DFT results

Crystal, System, Functional, Remark, Result
supported Zn_2 cluster on bare β-phase Mo2N(001), lowest heaped or upright form, DFT (PBEsol), -, d_min(Zn-Zn) in the cluster 2.52 Å; min. distance to a surface molybdenum atom 2.66 Å; cluster net charge from Bader analysis -0.10 e; cluster net spin magnetic moment from Hirshfeld analysis 0.0 μB; adhesion energy from a single-point free-cluster reference at the supported geometry (positive if bound) 2.19 eV
"Zn_6/TiO2(110) (rutile, clean surface)", lowest flat-lying form, r²SCAN+rVV10, depends on the slab's thickness; the flat form isn't level, d_min(Zn-Zn) in the cluster 2.32 Å; min. distance to a surface oxygen atom 1.88 Å; cluster net charge from Bader analysis 2.33 e; cluster net spin magnetic moment from Hirshfeld analysis 0.5 μB; adhesion energy from a single-point free-cluster reference at the supported geometry (positive if bound) 5.78 eV
Zn_2 cluster adsorbed on Co(0001), lowest flat-lying form, RPBE, -, d_min(Zn-Zn) in the cluster 2.83 Å; min. distance to a surface cobalt atom 2.48 Å; cluster net charge from Bader analysis 0.26 e; cluster net spin magnetic moment from Hirshfeld analysis 0.0 μB; adhesion energy from a single-point free-cluster reference at the supported geometry (positive if bound) 1.93 eV
"Zn_2 on Si(111) terminated with 1 ML CH3, counted as one CH3 per top Si atom", lowest flat-lying form, r²SCAN+rVV10, -, d_min(Zn-Zn) in the cluster 2.94 Å; min. distance to a surface hydrogen atom 3.02 Å; cluster net charge from Bader analysis 0.04 e; cluster net spin magnetic moment from Hirshfeld analysis 0.0 μB; adhesion energy from a single-point free-cluster reference at the supported geometry (positive if bound) 0.25 eV